Pt2Te3 in C2/m, point defect Ga_Pt (next to 3 Pt and 3 Te), 1 in 12 by PBEsol => electronic density of states near the Fermi level (within about 0.4 eV) 0.377 states/eV per atom
RuCrP2 in Pmc21 by HSE06 => calculated VBM–CBM gap 0.00 eV
AgInBi in F-43m, point defect V_Ag[0], 24-atom cell, from the pure elements by r2SCAN => formation enthalpy 0.02 eV
NaNiAsO4 in R-3, point defect Sn_As, 1 in 6 by HISS => calculated largest Eg near the Fermi energy 2.575 eV, calculated E_LUMO − E_HOMO 2.575 eV, cell spin magnetic moment 11 μB, maximum site-projected spin moment 1.770 μB
Ga7BAs4Sb4 in P1, point defect Si_As (site 1 of 4), 1 in 8 by PBEsol => calculated E_LUMO − E_HOMO 0.000 eV
IrAl3 in Pnma, point defect Ge_Al (site 1 of 2), 1 in 24 by HSE06 (remark: doubtful: it includes the strain energy of another functional's geometry) => substitution energy E_sub 0.90 eV
ZnSiSb2 in I-42d, Se substituting for Sb, 1 in 32 by r2SCAN (remark: doubtful) => substitution energy E_sub 0.25 eV
Sc4Rh2AuCu in R-3m by EV93 => electronic density of states near the Fermi level (within about 0.4 eV) 0.642 states/eV per atom
Mg5Cu(10-10) slab in P-62m, 9.2 Å film by EAM (force field) => surface formation energy 0.49 J/m2
CrIr3 in Pm-3m, point defect In_Cr, 1 in 8 by r2SCAN => electronic density of states near the Fermi level (within about 0.4 eV) 0.720 states/eV per atom, degree of spin polarisation around EF 27.63 %, cell spin magnetic moment 8.83 μB, maximum site-projected spin moment 2.525 μB
MgCd3Ga5 in Fmm2 by r2SCAN => electronic density of states near the Fermi level (within about 0.4 eV) 0.366 states/eV per atom, Γ-point frequency of the computational cell's topmost phonon branch 199.8 cm⁻¹, mixing energy relative to MgCd8 and MgGa8 in the I4/mmm structure 28.64 meV per atom
SrMg6Ga2 in P4/mmm, point defect V_Mg[0] (site 3 of 3), 36-atom cell, from the pure elements by r2SCAN => formation enthalpy 1.34 eV
Sc2RuZn2 in I4/mmm, (101) surface, 12.6 Å film by HSE12s (remark: doubtful) => electronic density of states near the Fermi level (within about 0.2 eV) 0.332 states/eV per atom
HfTiSi, (101) thin film, about 10 Å thick (on the ordered crystal's own axes), with V for the outermost Ti by PBEsol => average distance from each atom to its closest neighbor 2.605 Å, separation of the outermost nuclei along the surface normal 8.565 Å, distance from a substituent to the closest unsubstituted atom of the slab 2.488 Å
SrCaO4 in C2/m, (010) surface, 9.5 Å film by HSE06 => surface formation energy 0.62 J/m2
In2S (indium(I) sulfide) in R-3m, point defect In_i[0], 24-atom cell, In-rich by vdW-DF3-opt1 (remark: doubtful: it includes the strain energy of another functional's geometry) => formation enthalpy 1.01 eV